With revPBE, we obtain for a neutral Hf-on-Si antisite in HfSiC2 [R3m] (under +2.25% of biaxial strain in the (0001) plane (on the ordered crystal's own axes), 28-atom cell) a computed max. energy gap near EF of 1.039 eV and a computed E_gap (HOMO-LUMO) of 1.039 eV. With HSE06@PBE, we obtain for a neutral F vacancy (site 1 of 3) in alpha-CaAlF5 [C2/c] (28-atom cell) a computed max. energy gap near EF of 6.278 eV, a computed E_gap (HOMO-LUMO) of 1.857 eV, a total spin moment per cell of 1 μB and a highest spin magnetic moment among all atomic sites of 0.147 μB. Calculations on the (100) surface of Hf2TiN3 [C2/m] (13.2 Å film) with r²SCAN (remark: doubtful: it includes the strain energy of another functional's geometry) yield a specific surface energy of 1.79 J m-2. Calculations on AlB2-type YB2 with r²SCAN yield a near-Fermi-level density of states (DOS, window half-width ≈ 0.4 eV) of 0.292 states/eV per atom. With PBE, we obtain for the (001) surface of MgHg2 [I4/mmm] (8.8 Å film) (remark: doubtful: it includes the strain energy of another functional's geometry) a specific surface energy of 0.43 J m-2. With MACE-MPA-0 (machine-learned potential), we obtain for a (100)-oriented surface of Ta3WN4 [Imm2, no. 44] (7.3 Å film) a specific surface energy of 2.28 J m-2. With PBEsol, we obtain for CdSnAs2 [R-3m, no. 166] a near-Fermi-level density of states (DOS, window half-width ≈ 0.4 eV) of 0.508 states/eV per atom. With PBE, we obtain for a neutral Gd monovacancy (V_Gd) in LaGdH6 [R-3m, no. 166] (32-atom cell) (remark: doubtful) a near-Fermi-level density of states (DOS, window half-width ≈ 0.4 eV) of 0.115 states/eV per atom and a spin polarization ratio near the Fermi energy of 9.19 %.